| compound | symmetry | method | V/N [Å³ per atom] |
|---|---|---|---|
| orthorhombic ZrGe3 | Cmcm, orthorhombic | r2SCAN+rVV10 | 18 |